Simulation summary

Formula	System	Method	Remark	Result
OH-terminated amorphous Al₂O₃ (7.2 OH nm⁻²)	(diethylamino)trimethylsilane adsorbed, 1.11 nm² cell, gas at 10 Pa	transition-state theory on rev-vdW-DF2//r2SCAN+rVV10	not checked against measurements; one patch of a glass that a learned potential made; the slab has a lower form	log10 of the fractional coverage of physisorbed or chemisorbed intact molecules in equilibrium with the gas at 250 °C, not counting reactions -5.9
clean (0001) facet of Ru	NH3 adsorbed on a full inhibitor layer of acetylacetone (enol) (bound by Hacac → C5H7O2* + ½ H2; 2.5 per nm²), 1.57 nm² cell, gas at 10 Pa	transition-state theory on r2SCAN+rVV10	this method missed its lab check on layers' densities and losses	log10 of the fractional coverage of physisorbed or chemisorbed intact molecules in equilibrium with the gas at 250 °C, not counting reactions -5.7
amorphous Si3N4 with 4.3 NH2 and 4.3 NH per nm²	(cyclopentadienyl)tris(dimethylamido)hafnium adsorbed on a full inhibitor layer of pivalic acid (bound by tBuCOOH + NH2* → C5H9O2* + NH3; 3.4 per nm²), less one molecule per cell,, 1.16 nm² cell, gas at 10 Pa	transition-state theory on ωB97M-V//r2SCAN+rVV10	not checked against measurements; one patch of a glass that a learned potential made; the slab has a lower form; with estimated vibrations	log10 of the fractional coverage of physisorbed or chemisorbed intact molecules in equilibrium with the gas at 250 °C, not counting reactions -7.3
bare W(110)	MoCl5 adsorbed on a full inhibitor layer of butylphosphonic acid (bound by BuPO3H2 → PC4H10O3* + ½ H2; 5.4 per nm²), less one molecule per cell,, 1.48 nm² cell, gas at 10 Pa	transition-state theory on rev-vdW-DF2//r2SCAN+rVV10	not checked against measurements; the adsorbed precursor is ionized, so this holds only at about one per cell; the reference layer relaxed to a lower form; with estimated vibrations	log10 of the fractional coverage of physisorbed or chemisorbed intact molecules in equilibrium with the gas at 400 °C, not counting reactions 0.0